First-principles data

Compound  Symmetry  Case  Method  Remark  Result
amorphous oxide of In and Zn in the atomic ratio 1:1  -  O atom (neighbours Zn at 1.99 Å (which has 4 O), Zn at 2.01 Å (3 O), In at 2.10 Å (4 O), Zn at 2.32 Å (4 O); 2.94 Å from the defect) at interstitial H (charge -1; as H on metal; nearest metals Zn at 1.6 Å, In at 2.0 Å, In at 2.7 Å, Zn at 2.7 Å and Zn at 2.8 Å)  r²SCAN ΔSCF  not checked against measurements; a learned potential made the glass; usually not the lowest form at this charge; includes a lasting rearrangement of the glass; without the cell's charged background, about 0.2 eV higher per unit of positive charge  core-level O 1s binding-energy shift (relative to its element's mean in the defect-free film) 0.17 eV
all-amorphous ZrO₂-on-Al₂O₃ stack  -  O atom (bonded to 3 Zr at 1.98 to 2.24 Å; 0.8 Å from the defect's centre; 1.5 Å into the amorphous ZrO2 from the interface) at an O vacancy (charge +2; 1.9 Å into the amorphous ZrO2 from the interface) in a stack  HSE06 ΔSCF  atoms' shifts narrowly missed their lab check; one small model of the interface; includes a wider rearrangement of the stack; atoms move off their sites; the defect has rebonded away from its first site  core-level O 1s binding-energy shift (relative to the same atom without the defect) 0.80 eV
non-crystalline In–Ga–Zn oxide with [In]:[Ga]:[Zn] = 1:4:1  -  O atom (neighbours Ga at 1.81 Å (which has 4 O), Ga at 1.82 Å (4 O), Zn at 2.03 Å (5 O)), non-defective cell, melt-quench realization 3  r²SCAN ΔSCF  not checked against measurements; a learned potential made the glass  core-level O 1s binding-energy shift (relative to its element's mean in the defect-free film) 0.17 eV
amorphous oxide of In and Ga in the atomic ratio 1:5  -  O atom (of a hydroxyl; neighbours Ga at 1.94 Å (which has 5 O), Ga at 2.02 Å (5 O); H at 0.974 Å; 0.97 Å from the defect) at interstitial H (charge +1; as a hydroxyl; nearest metals Ga at 2.4 Å, Ga at 2.5 Å, Ga at 2.9 Å, In at 3.0 Å and Ga at 3.1 Å)  r²SCAN ΔSCF  a learned potential made the glass; includes a lasting rearrangement of the glass; without the cell's charged background, about 0.2 eV higher per unit of positive charge  core-level O 1s binding-energy shift (relative to its element's mean in the defect-free film) 1.20 eV
amorphous oxide of Ga and Zn in the atomic ratio 1:5  -  O atom (neighbours Zn at 1.98 Å (which has 4 O), Zn at 2.00 Å (4 O), Zn at 2.03 Å (4 O), Zn at 2.04 Å (4 O)), non-defective cell, melt-quench realization 4  LAK ΔSCF on r²SCAN geometries  not checked against measurements; a learned potential made the glass  core-level O 1s binding-energy shift (relative to its element's mean in the defect-free film) 0.17 eV
a-Al₂O₃ with OH coverage of 7.2 nm⁻²  -  O atom (bonded to C and Hf; O-C 1.41 Å, O-Hf 1.99 Å; one of 2 alike) of intact adsorbed Hf(OiPr)4, coverage = 0.45/nm2  PBEsol ΔSCF on r²SCAN+rVV10 geometries  not checked against measurements; one small patch, and a learned potential made the glass; the surface is metastable, as it has a lower form  core-level O 1s binding-energy shift (relative to O bonded to C and Hf in gaseous Hf(OiPr)4) -1.13 eV
non-crystalline In–Ga–Zn oxide with [In]:[Ga]:[Zn] = 1:2:1  -  O atom (neighbours Ga at 1.85 Å (which has 4 O), Zn at 1.92 Å (4 O), In at 2.06 Å (4 O); 3.04 Å from the defect) at an O vacancy holding one H (charge +1; as H on metal; the missing O was bonded to 1 In, 1 Ga and 1 Zn; nearest metals Zn at 2.0 Å, Ga at 2.0 Å, In at 2.9 Å, Ga at 3.1 Å and Ga at 3.2 Å)  HSE06 ΔSCF on r²SCAN geometries  not checked against measurements; a learned potential made the glass; without the cell's charged background, about 0.2 eV higher per unit of positive charge  core-level O 1s binding-energy shift (relative to its element's mean in the defect-free film) 0.67 eV
amorphous InGaZnO4 (cooled at 270 K/ps)  -  O atom (of a hydroxyl; neighbours Ga at 1.85 Å (which has 4 O), Zn at 2.00 Å (4 O); H at 0.974 Å; 0.97 Å from the defect) at interstitial H (charge +1; as a hydroxyl; nearest metals Ga at 2.4 Å, Zn at 2.5 Å, Ga at 3.2 Å, Ga at 3.3 Å and In at 3.4 Å)  LAK ΔSCF on r²SCAN geometries  a learned potential made the glass; without the cell's charged background, about 0.2 eV higher per unit of positive charge  core-level O 1s binding-energy shift (relative to its element's mean in the defect-free film) 2.23 eV
amorphous Al2O3 on β-Ga2O3(-201)  -  O atom (bonded to 4 Ga at 1.85 to 2.17 Å; 5.0 Å from the defect's centre; 3.4 Å into the β-Ga2O3 from the interface) at an O vacancy (charge 0; 3.1 Å into the β-Ga2O3 from the interface) in a stack  HSE06 ΔSCF  atoms' shifts narrowly missed their lab check; one small model of the interface; the glass has partly ordered  core-level O 1s binding-energy shift (relative to the mean line inside the β-Ga2O3 without the defect) 0.04 eV
bare C54-phase TiSi₂(001)  -  O atom (bonded to C, and to Ti of the surface; one of 4 alike) of intact adsorbed dicobalt hexacarbonyl tert-butylacetylene, coverage = 0.64/nm2  r²SCAN ΔSCF on r²SCAN+rVV10 geometries  not checked against measurements; the thin slab distorts; the surface is metastable, as it has a lower form; partly dissociated, with a bond stretched by over 18%  core-level O 1s binding-energy shift (relative to O bonded to C in gaseous CCTBA, after adding the adsorbate-free surface's work function) -5.06 eV; initial-state part of the O 1s shift (relative to O bonded to C in gaseous CCTBA, after adding the adsorbate-free surface's work function) -2.11 eV; final-state (screening) part of the O 1s shift (relative to O bonded to C in gaseous CCTBA, after adding the adsorbate-free surface's work function) -2.95 eV
bare Si(100), with buckled dimers (p(2×2))  -  O atom (in O4Ru; bonded to Ru, and to Si of the surface; O-Ru 2.01 Å, O-surface Si 1.63 Å; one of 2 alike) of reacted RuO4 (inserted into a surface Si-Si bond), coverage 0.85 per nm²  PBEsol ΔSCF on r²SCAN+rVV10 geometries  not checked against measurements; other products may be lower  core-level O 1s binding-energy shift (relative to O bonded to Ru in gaseous RuO4) -4.91 eV
pristine hexagonal La₂O₃(0001)  -  surface O atom (bonded to O and 3 La; 1.4 Å below the adsorbate-free surface's top heavy atom) beside reacted F2 (split into 2 × F (on La)), coverage = 0.83/nm2  HSE06 ΔSCF on r²SCAN+rVV10 geometries  its lab check passed, but had no case like this; the substrate's O line converged slowly; other products may be lower; a little less sure, as it converged slowly  core-level O 1s binding-energy shift (relative to the substrate's own line) 3.18 eV
ordered Hf₀.₅Zr₀.₅O₂  Pc  Sc atom occupying a Hf lattice site next to a Ti atom occupying a Hf lattice site, polar orthorhombic phase, Hf and Zr in alternate (001) planes, charge -1, atom: O with 1 Ti at 1.83 Å, 1 Zr at 2.23 Å and 1 Sc at 2.27 Å, 1.8 Å from the defect  r²SCAN ΔSCF  such values missed their lab check  core-level O 1s binding-energy shift (relative to the same site in the perfect crystal) -0.21 eV; core-level O 1s binding-energy shift (relative to the mean over O's sites in the perfect crystal) -0.43 eV; initial-state part of the O 1s shift (relative to the same site in the perfect crystal) 0.17 eV; final-state (screening) part of the O 1s shift (relative to the same site in the perfect crystal) -0.38 eV
model 2 of an amorphous SiO₂ film on amorphous InGaZnO₄  -  O atom (bonded to 1 H at 0.97 Å, 1 Si at 1.70 Å and 1 In at 2.23 Å; bonded to the added H; 0.6 Å into the amorphous SiO2 from the interface) at N on O's site with added H (charge +6; 0.2 Å into the amorphous InGaZnO4 from the interface) in a stack  PBEsol ΔSCF on HSE06 geometries  atoms' shifts narrowly missed their lab check; one small model of the interface; includes a wider rearrangement of the stack; an unsure alignment; includes this model's interface dipole  core-level O 1s binding-energy shift (relative to the mean line inside the amorphous InGaZnO4 without the defect) 3.85 eV; initial-state part of the O 1s shift (relative to the mean line inside the amorphous InGaZnO4 without the defect) 2.35 eV; final-state (screening) part of the O 1s shift (relative to the mean line inside the amorphous InGaZnO4 without the defect) 1.50 eV
all-amorphous Al₂O₃-on-In₃GaZn₂O₈ stack  -  O atom (bonded to 1 H at 0.97 Å, 1 Al at 2.08 Å, 1 Zn at 2.08 Å and 1 Ga at 2.12 Å; bonded to the added H; 0.6 Å into the amorphous In3GaZn2O8 from the interface) at Ti on In's site with added H (charge +2; 1.9 Å into the amorphous In3GaZn2O8 from the interface) in a stack  HSE06 ΔSCF  atoms' shifts narrowly missed their lab check; one small model of the interface  core-level O 1s binding-energy shift (relative to the mean line inside the amorphous In3GaZn2O8 without the defect) 2.48 eV
all-amorphous HfO₂-on-InGaZnO₄ stack  -  O atom (bonded to 1 Ga at 1.83 Å and 2 Zn at 1.91 to 1.97 Å; 4.8 Å from the defect's centre; 1.4 Å into the amorphous InGaZnO4 from the interface) at an O vacancy (charge 0; 2.4 Å into the amorphous InGaZnO4 from the interface) in a stack  HSE06 ΔSCF  atoms' shifts narrowly missed their lab check; one small model of the interface; includes a wider rearrangement of the stack; atoms move off their sites; not converged with the cell's size  core-level O 1s binding-energy shift (relative to the same atom without the defect) -0.16 eV